First-principles data

hybrid DFT (HSE06) gives BiGaGe10O24 (Cmm2) (carriers: electrons) a least vertical distance from the electrons' band to the next, near its edge, in HSE06 of 1.82 eV and a least vertical distance from the electrons' band to the next, near its edge, in HSE06, up to 5 eV of 1.82 eV.